{"formula": "amorphous-phase InGaZnO4", "case": "Zn atom (neighbours O at 1.92, 1.99, 2.25 and 2.37 Å; H at 1.72 Å; nearest metal Ga at 3.03 Å; 1.72 Å from the defect) at an O vacancy holding one H (charge +1; as H on metal; the missing O was bonded to 3 In and 1 Zn; nearest metals Zn at 2.1 Å, In at 2.1 Å, In at 2.6 Å, In at 2.8 Å and Ga at 3.0 Å)", "xc": "HSE06 on r2SCAN geometries", "remark": "such values missed their lab check; a learned potential made the glass; the structure isn't a minimum in HSE06", "⁶⁷Zn quadrupole coupling constant (C_Q) [MHz]": 24.9, "EFG tensor asymmetry": 0.26}
{"formula": "MFM capacitor at V = 0 (film: Pca21 ZrO2 (001), both electrodes: MoN (0001) with Mo termination)", "case": "MFM stack with abrupt interfaces, single-domain FE of 8 cation layers, NiAs-type MoN strained to the FE lattice, P counted from nonpolar cubic fluorite", "xc": "r2SCAN+rVV10", "remark": "not checked against measurements", "second in-plane principal strain ε2 of the electrode lattice-matched to the film (tension positive) [%]": -7.6, "highest eigenvalue of the in-plane strain tensor of the electrode matched to the film (tension positive) [%]": 2.4}
{"formula": "wurtzite AlN with 2.08% B on the cation sublattice", "case": "stress-free, single Al47BN48 special quasirandom structure, collective polarization reversal through the hexagonal-BN-like intermediate", "xc": "r2SCAN+rVV10", "remark": "this method missed its lab check; real films switch at far lower fields", "intrinsic coercive field for forward switching, from the steepest slope of the energy path [MV/cm]": 32.6, "backward intrinsic coercive field (maximum-slope estimate from the switching path) [MV/cm]": 32.8}
{"formula": "reaction Ti(N(CH3)2)2(NH)Cl* → Ti(N(CH3)2)2(NH)* + Cl* on N/Ti-terminated TiN(100)", "xc": "harmonic transition-state theory on optB88-vdW//rev-vdW-DF2", "remark": "the same calculation in rev-vdW-DF2 missed its lab check on barriers", "log10 of the forward rate constant in s⁻¹ at 200 °C": 2.3, "log10 of the forward rate constant in s⁻¹ at 300 °C": 4.3, "log10 of the forward rate constant in s⁻¹ at 400 °C": 5.7, "log10(k_rev/s⁻¹) at 300 °C, per site at unit coverages": 9.6}
{"formula": "m-phase ZrO2 (P21/c) with a germanium content of 18.8% of all cations", "case": "stress-free, Zr26Ge6O64 SQS supercell, one configuration", "xc": "r2SCAN+rVV10", "remark": "not checked against measurements; the monoclinic phase is strongly distorted", "shortest edge length of the pseudo-cubic unit cell [Å]": 5.058, "intermediate pseudocubic lattice parameter [Å]": 5.078, "pseudocubic long-axis length [Å]": 5.378}
{"formula": "lone Mo adatom on F/Si(111) with every first-layer Si atom bearing one F", "xc": "HSE06+D3(BJ)//r2SCAN+rVV10", "remark": "the same calculation in r2SCAN+rVV10 missed its lab check on metal adatoms; the adatom is metastable, as it's lower once it enters or rearranges the surface; D3's coefficients switch near this geometry; functionals disagree on its spin; an idealized termination", "adatom adsorption energy E_ads (gas-phase atom as zero, negative if bound) [eV]": -1.937}
{"formula": "amorphous-phase In2O3", "case": "O atom (of those within 4 Å) whose 1s level changes most at an O vacancy (charge +2)", "xc": "DFT (r2SCAN)", "remark": "such values missed their lab check; a learned potential made the glass; some sites aren't minima in HSE06; some sites include a lasting rearrangement of the glass", "mean abs(C_Q) of ¹⁷O over 16 sites [MHz]": 3.36, "smallest absolute ¹⁷O quadrupole coupling constant C_Q among 16 sites [MHz]": 1.46, "¹⁷O C_Q magnitude (max of 16 sites) [MHz]": 6.19, "standard deviation (1σ) of the magnitude of the ¹⁷O quadrupolar coupling constant C_Q over 16 sites [MHz]": 1.49, "size of the quadrupole coupling C_Q of ¹⁷O (mean over the 9 sites where it's bonded to 3 In) [MHz]": 4.29, "size of the quadrupole coupling C_Q of ¹⁷O (mean over the 7 sites where it's bonded to 4 In) [MHz]": 2.16}
{"formula": "aluminum–zirconium neutral-atom pair in isolation", "case": "lowest-lying state found, central collision (b = 0), energy in the centre-of-mass frame", "xc": "scalar-relativistic MP2", "remark": "not checked against measurements", "r_min(E = 1 eV) [Å]": 2.010, "r_min(E = 30 eV) [Å]": 1.305, "r_min(E = 100 eV) [Å]": 1.015, "r_min(E = 300 eV) [Å]": 0.736, "r_min(E = 1000 eV) [Å]": 0.508, "r_min(E = 3000 eV) [Å]": 0.3344}
{"formula": "Mn on the Sc site at the Σ5 (210)[001] symmetric tilt grain boundary of L1_2 Al3Sc", "case": "areal solute density 0.89 atoms/nm²", "xc": "r2SCAN + Landauer transport", "remark": "this method missed its lab check on pure metals' clean boundaries; what a magnetic solute adds depends strongly on the functional; may not be converged", "excess specific resistance relative to the clean boundary [fΩ m²]": 0.16, "AR [fΩ m²]": 1.70, "mean electron reflectivity [%]": 49.5, "area-normalized Landauer conductance [×10¹⁵ S/m²]": 0.2911}
{"formula": "B-intercalated hcp Ru(0001) / hcp Ru(0001) junction at 3.5 B atoms per nm²", "case": "stacking from bottom to top, close-packed rows parallel", "xc": "DFT (r2SCAN)", "remark": "an idealized interface", "areal Bader charge density of the B [e/nm²]": -0.4}
{"formula": "amorphous Si3N4 with 4.3 NH2 and 4.3 NH per nm²", "case": "reaction N-H* + Ru(EtCp)2 → N-Ru(EtCp)* + EtCpH (Ru(EtCp)2 = bis(ethylcyclopentadienyl)ruthenium) at a full inhibitor layer of HCOOH (bound by HCOOH + NH2* → CHO2* + NH3; 4.3 per nm²), 1.16 nm² cell", "xc": "r2SCAN+rVV10", "remark": "not checked against measurements; its edge-sharing tetrahedra may be unusually reactive; one patch of a glass that a learned potential made; the slab has a lower form", "energy of the transition state with respect to the separated reactants [eV]": 1.88, "activation barrier from the adsorbed state [eV]": 2.98, "transition-state destabilization by the inhibitor (positive if raised), inhibited minus uninhibited surface at their respective best sites [eV]": 0.27, "energy of the adsorbed products relative to the separated reactants [eV]": 0.85, "ΔE_rxn (separated reactants → separated products) [eV]": 2.30}
{"formula": "the gas-phase dissociation 2-C5F8 → CF3CCCF2 + CF3", "case": "parent molecule: octafluoro-2-pentyne", "xc": "ωB97M-V//ωB97X-D3(BJ)", "remark": "not checked against measurements", "bond strength (BDE, 0 K) [eV]": 3.62}
{"formula": "bare amorphous HfO2", "case": "etch step (*F)3(*O)2(*OH)HfF → the surface without it + HfF4(g) (HfF4 leaving; once the site has reacted with 4 HF), 1.19 nm² cell", "xc": "RPBE//r2SCAN+rVV10", "remark": "not checked against measurements; one patch of a glass that a learned potential made; the products lie above the transition state; the saddle covers only part of the step", "ΔE‡ [eV]": 1.12, "overall activation energy with desorption included, taken as the largest climb from any state to a later one [eV]": 1.19}
{"formula": "substitutional Sn on an In site with added H near the amorphous HfO2/amorphous In3GaZn2O8 interface", "case": "in the amorphous In3GaZn2O8, 3.1 Å away from interface 1", "xc": "hybrid DFT (HSE06)", "remark": "one site in one model; not checked against measurements", "binding energy Eb referenced to an isolated H atom, positive for a bound state, for the Fermi level at the valence band maximum of amorphous In3GaZn2O8 [eV]": 4.80, "energy required to remove the H atom to a free atom, with the Fermi level at midgap of amorphous In3GaZn2O8 [eV]": 3.67, "energy released on binding a free H atom, with the Fermi level at the conduction-band minimum of amorphous In3GaZn2O8 [eV]": 2.53}
{"formula": "gas-phase dissociative electron attachment e⁻ + NiPr → iPr⁻ + N", "case": "parent molecule: isopropylnitrene", "xc": "CCSD(T)//ωB97X-D3(BJ)", "remark": "not checked against measurements", "0 K thermochemical threshold energy [eV]": 3.21}
{"formula": "*MoO(NH)Cl3 + *H → *MoO(NH)Cl2 + *HCl over Mo/N-terminated β-phase Mo2N(001)", "xc": "harmonic transition-state theory on RPBE//rev-vdW-DF2", "remark": "a lower minimum than the products' lies just after the saddle; a much lower path may exist; only an estimate, as no saddle converged", "log10(k_rev/s⁻¹) at 300 °C, per site at unit coverages": 7.0}
{"formula": "gaseous Nb(NMe2)3", "case": "name: tris(dimethylamido)niobium", "xc": "ωB97M-V//ωB97X-D3(BJ)", "energy change on structural relaxation of the cation after vertical ionization [eV]": -0.88}
{"formula": "La,Ce-codoped polar orthorhombic (Pca2_1) Hf0.5Zr0.5O2 with La on 12.5% and Ce on 6.25% of the cation sites and compensating vacancies on 3.12% of the O sites", "case": "stress-free, Hf13Zr13La4Ce2O62 SQS supercell, one configuration", "xc": "hybrid DFT (HSE06)", "remark": "not checked against measurements; the polar phase is strongly distorted", "calculated energy gap (counting any defect levels) [eV]": 3.58}
{"formula": "gas-phase reaction ZnMe(CH2SiMe3) → ZnMe + CH2SiMe3", "xc": "a collision-limit estimate on r2SCAN-D4//PBE0-D3(BJ)", "remark": "not checked against measurements", "log10 of the upper-bound first-order rate constant (s⁻¹) in the high-pressure limit at 200 °C": -13.2, "log10 of the upper-bound first-order rate constant (s⁻¹) in the high-pressure limit at 300 °C": -7.6, "log10 of the upper-bound first-order rate constant (s⁻¹) in the high-pressure limit at 400 °C": -3.6}
{"formula": "zinc-blende AlP", "case": "Zn-for-Al substitution (Zn_Al), charge state -1", "xc": "hybrid DFT (HSE06)", "radial distance R of the 4 nearest P atoms from Zn [Å]": 2.38, "Zn–P stretching force constant for the 4 nearest P neighbors [eV/Å²]": 4.5}
{"formula": "lone Ag ad-atom on Ir(111)", "xc": "transition-state theory on RPBE with r2SCAN+rVV10's prefactor", "remark": "the same calculation in r2SCAN+rVV10 missed its lab check on barriers; only a scale, as the barrier is under 3 kT", "k_hop per path along the easiest direction (T = 100 °C) [s⁻¹]": 9.2e+10, "k_hop per path along the easiest direction (T = 250 °C) [s⁻¹]": 2e+11, "k_hop per path along the easiest direction (T = 400 °C) [s⁻¹]": 3.1e+11}
{"formula": "gas-phase dissociation Ni(CO)2(SMe2) → Ni(CO)(SMe2) + CO", "xc": "r2SCAN-D4//ωB97X-D3(BJ)", "remark": "not checked against measurements", "bond strength (BDE, 0 K) [eV]": 1.87}
{"formula": "amorphous InGaZnO_x (In/Ga/Zn molar ratio 2/1/1)", "case": "Zn atom (bonded to 4 O; 3.52 Å from the defect) at interstitial H (charge -1; as a hydroxyl; nearest metals Zn at 2.1 Å, Zn at 2.3 Å, Ga at 2.3 Å, In at 2.7 Å and In at 3.0 Å)", "xc": "DFT (r2SCAN)", "remark": "such values missed their lab check; a learned potential made the glass; it may ionize in a larger cell; metals trap two of the electrons, and in HSE06 such forms are almost never as stable as charge +1; the sign means little, as η is near 1", "⁶⁷Zn quadrupole coupling constant (C_Q) [MHz]": -24.4, "EFG tensor asymmetry": 0.96}
{"formula": "F_O in amorphous In-Ga-Zn-O (In:Ga:Zn = 1:3:2)", "case": "O site, original bond lengths 1.84 Å (Ga), 1.88 Å (Zn), 2.22 Å (In)", "xc": "hybrid DFT (HSE06)", "remark": "a learned potential made the glass; not checked against measurements; one site in one model", "(1+/1-) transition level below the conduction band [eV]": -0.46}